Computed values

orthorhombic SnGeSi (Imma, No. 74) | hybrid DFT (HSE06) (remark: doubtful) | calculated E_g^dir 0.445 eV
ScTi5Zn7 (R3m) | MACE-MPA-0 (machine-learned potential) | aggregate shear-wave velocity V_S 2.583 km/s | θ_D from elastic constants 342.1 K
tetragonal SrSiAs2 (I-42d, No. 122), (110) face, 7.5 Å thick | N12-SX | calculated electronic band gap 1.91 eV
orthorhombic HfTi2N (Cmmm, No. 65), (100) face, 6.8 Å thick | r²SCAN+SOC | density of electronic states g(E) within roughly 0.2 eV on either side of the Fermi level 1.008 states/eV per atom
PtAuAg2 (Pmm2) | DFT (r2SCAN) | a 2.835 angstrom | b 4.085 angstrom | length of lattice vector c 5.769 angstrom | crystallographic density D_x 15.11 g/cc | mean NN distance 2.835 angstrom | shortest interatomic distance 2.835 angstrom
LaYNi2Ge4 (C2), As substituting for Ge (site 1 of 4), 1 in 16 | DFT-PBEsol | substitution energy -0.15 eV
hexagonal CaCuSb (P63/mmc, No. 194), Te-on-Sb substitution, 1 out of 8 | DFT-PBEsol | a 4.416 angstrom | length of lattice vector c 8.020 angstrom | average of the 3 shortest interatomic distances from the doping site 2.595 angstrom | ΔV/V (per-atom volumes) -0.096 %
Li2AlBSe4 (C2) | DFT (r2SCAN) | cell volume per atom 20.5 A^3/atom
Ta2Se3Te (P-6m2), As substituting for Se (site 3 of 3), 1 in 18 | r²SCAN+D3(BJ) | density of electronic states g(E) within roughly 0.4 eV on either side of the Fermi level 0.705 states/eV per atom
rhombohedral YScSe2 (R-3m, No. 166), Cl-on-Se substitution, 1 out of 14 | DFT (r2SCAN) (remark: doubtful) | substitution energy 1.09 eV
orthorhombic PdPtNi4B2 (Amm2, No. 38) | DFT (r2SCAN) | average distance from Pd to its 15 nearest neighbors 2.623 angstrom
trigonal NiAuIn2 (P-3m1, No. 164), (10-10) face, 7.2 Å thick | DFT (r2SCAN) | surface formation energy 0.87 J/m^2